Simulation summary

At the r²SCAN level, Sc8CP3Te3 (R-3m) shows a free-carrier plasma frequency of 2.67 eV, a vF,rms of 2.77 ×10⁵ m/s, a product of electrical resistivity ρ and carrier mean free path λ of 21.5 ×10⁻¹⁶ Ω m², a minimum unscreened plasma frequency of 1.61 eV, a largest principal plasma frequency of 3.06 eV and a product of resistivity and electron mean free path along the most favourable axis of 16.5 ×10⁻¹⁶ Ω m².
According to r²SCAN+rVV10, LaScSb (P4/nmm) has a free-carrier plasma frequency of 2.11 eV, a vF,rms of 3.10 ×10⁵ m/s, a product of electrical resistivity ρ and carrier mean free path λ of 37.5 ×10⁻¹⁶ Ω m², a minimum unscreened plasma frequency of 1.82 eV, a largest principal plasma frequency of 2.24 eV and a product of resistivity and electron mean free path along the most favourable axis of 33.3 ×10⁻¹⁶ Ω m².
At the r²SCAN level, Sc2Ti4Zn3N3 (C2/c) shows a free-carrier plasma frequency of 2.53 eV, a vF,rms of 3.07 ×10⁵ m/s, a product of electrical resistivity ρ and carrier mean free path λ of 25.9 ×10⁻¹⁶ Ω m², a minimum unscreened plasma frequency of 1.46 eV, a largest principal plasma frequency of 2.96 eV and a product of resistivity and electron mean free path along the most favourable axis of 19.1 ×10⁻¹⁶ Ω m².
According to r²SCAN, BaLaCu10 (Pmmm) has a free-carrier plasma frequency of 4.23 eV, a vF,rms of 4.80 ×10⁵ m/s, a product of electrical resistivity ρ and carrier mean free path λ of 14.7 ×10⁻¹⁶ Ω m², a minimum unscreened plasma frequency of 3.39 eV, a largest principal plasma frequency of 5.44 eV and a product of resistivity and electron mean free path along the most favourable axis of 9.85 ×10⁻¹⁶ Ω m².